Simulation summary

| compound | symmetry | system | functional | remark | result |
|---|---|---|---|---|---|
| amorphous Si3N4, surface groups: 4.3 NH2/nm² + 4.3 NH/nm² | - | reaction Mo(CO)6 → MoC6O6(NH2)* (in which the surface's Si-N bond parts, with what it took from the surface in brackets) at a full inhibitor layer of butanoic acid (bound by nPrCOOH + NH2* → C4H7O2* + NH3; 4.3 per nm²), lateral cell area: 1.16 nm² | r2SCAN+rVV10 | an unconfirmed saddle; one patch of a glass that a learned potential made; the slab has a lower form | Bader charge of the reacting Si atom at the transition state 3.16 e; Bader charge of the reacting N atom at the transition state -1.62 e; Bader charge of the reacting C atom at the transition state 0.94 e; Bader charge of the reacting O atom at the transition state -1.29 e |
| methylated amorphous SiO2 (a model of SiOCH), with 2.8 Si-CH3 and 1.4 OH per nm², carrying the product of C-H* + RuO4 → C-(RuO4·H)* | - | reaction RuO2(OH)(μ-O)* + H2 → (RuO2(OH)(μ-O)·H2)* (with its H-H bond parted), 1.45 nm² cell, gas at 10 Pa | transition-state theory on rev-vdW-DF2//r2SCAN+rVV10 | not checked against measurements; a higher saddle may lie on the way; a spin crossing wasn't calculated; one patch of a glass that a learned potential made; the path was followed in a higher electronic state; the slab may have a lower form; with estimated vibrations | log10 of the rate constant of the reaction from the adsorbed state in s⁻¹ (250 °C) -1.7 |
| Ru | P63/mmc | C interstitial migration | PBEsol on rescaled r2SCAN geometries | the same calculation in r2SCAN missed its lab check on diffusivities | migration barrier for diffusion along [001] (without zero-point energy) 1.58 eV; migration barrier for diffusion along [001] (with zero-point energy from r2SCAN) 1.58 eV |
| amorphous 1:4:1 indium-gallium-zinc oxide | - | Ga atom (neighbours O at 1.84, 1.93, 1.96 and 2.08 Å; H at 1.60 Å; nearest metal Ga at 2.86 Å; 1.6 Å from the defect) at interstitial H (charge -1; as H on metal; nearest metals Ga at 1.6 Å, Ga at 1.7 Å, Ga at 2.9 Å, Ga at 3.1 Å and Ga at 3.2 Å) | HSE06 ΔSCF on r2SCAN geometries | not checked against measurements; a learned potential made the glass; usually not the lowest form at this charge; without the cell's charged background, about 0.2 eV higher per unit of positive charge | core-level Ga 2p binding-energy shift (relative to its element's mean in the defect-free film) -0.20 eV |
| NbC | Fm-3m | cleavage along the (110) plane, stepped cleavage surface, 4.48 Å × 6.34 Å surface cell | r2SCAN+rVV10 on r2SCAN geometries | not checked against measurements; may depend on the slab's thickness; r2SCAN probably overstates the clean faces' magnetism | relaxed work of separation (both faces together, for the lowest structure found in r2SCAN) 5.40 J/m² |
| half-monolayer (2×1) phase of O in triply coordinated sites on Mo(110) | - | intact adsorbed B2H6, adsorbed at a surface density of 0.89 × 10¹⁴ per cm² | r2SCAN on r2SCAN+rVV10 geometries | at best metastable, as a reacted form is lower | work function with the adsorbate 4.68 eV |
| polar orthorhombic (Pca21) ZrO2 with uncompensated vacancies on 3.12% of the O sites | - | (001) film at -2% biaxial strain, Zr32O62 cell | HSE06 on r2SCAN+rVV10 geometries | not checked against measurements | theoretical band gap (counting any defect levels) 2.3 eV |
| hydroxylated monoclinic HfO2(-111) with terminal and bridging OH densities of 2.3 and 2.3 nm⁻² respectively | - | band of the symmetric C-H stretch of CH3 bonded to Si (3 modes per cell) at the reacting site after the step O-H* + SiMe3Cl → O-SiMe3* + HCl, lateral cell size 1.3 nm² | rev-vdW-DF2 | such values missed their lab check in r2SCAN+rVV10; the product may have lower forms | harmonic wavenumber (intensity-weighted mean) 2919 cm-1 |
| bare Si0.5Ge0.5(100), with buckled dimers (p(2×2)) | - | reaction SiH3Me → SiH2Me* + H* (SiH3Me = methylsilane), 1.22 nm² cell, gas at 10 Pa | transition-state theory on HSE06-D3(BJ)//r2SCAN+rVV10 | r2SCAN+rVV10 missed its lab check on sticking probabilities; a lower path may exist; one random arrangement of the alloy; the product can fall back, so it assumes a further step that takes 1 s | log10 of the net rate per site in s⁻¹, ignoring competing reactions (150 °C) 3.7; log10 of the net rate per site in s⁻¹, ignoring competing reactions (250 °C) 3.3; log10 of the net rate per site in s⁻¹, ignoring competing reactions (350 °C) 3.0; log10 of the net rate per site in s⁻¹, ignoring competing reactions (450 °C) 2.2 |
| the gas-phase ion-pair formation e⁻ + phenol → OPh⁺ + H⁻ + e⁻ | - | - | ωB97M-V//ωB97X-D3(BJ) | not checked against measurements | thermochemical threshold energy at 0 K 11.47 eV |
| aqueous cleavage of the Si-O bond of SiF2-O in the ring SiF2O(SiH2O)2 (a cluster model of strained SiO2) by water | - | +3 explicit H2O, pure H2O, associative | ωB97M-V/SMD//B3LYP-D4 | this method missed its lab check | Gibbs energy barrier at 25 °C (largest rise from the reactants or any minimum reached first) 36.3 kJ/mol; log10 of the Eyring rate per bond in s⁻¹ (25 °C, in pure water) 6.4 |
| α-Al2O3(0001), hydroxylated, 15.3 bridging OH groups/nm² | - | reaction (O)2AlMe* + H2O → (O)2Al(OH)* + CH4 (co-reactant's ligand exchange; following O-H* + AlMe3 → O-AlMe2* + CH4 and then O-H* + O-AlMe2* → (O)2AlMe* + CH4; the grafted Al is bonded to one Al, two O and one OH of the surface), 1.37 nm² slab cell | rev-vdW-DF2//r2SCAN+rVV10 | not checked against measurements | adsorption energy before reaction (negative if bound) -0.64 eV; reaction energy (from the separated reactants to the separated products) -0.85 eV; reaction energy (from the separated reactants to the separated products, at the best site found) -1.35 eV; reaction energy (from the separated reactants to the adsorbed products, before desorption) -0.99 eV; desorption energy of the gaseous product 0.14 eV |